crystal  space group  case  functional  result
Bi4Te2.25Se0.75  R-3m  substitutionally disordered alloy  hybrid DFT (HSE06)  theoretical bandgap 0.00 eV
clinopyroxene GeMgO3  C2/c  (010) face, outermost layer 2 O, subsurface Mg, from the bulk band edges  hybrid DFT (HSE06)  electron affinity (EA) 3.32 eV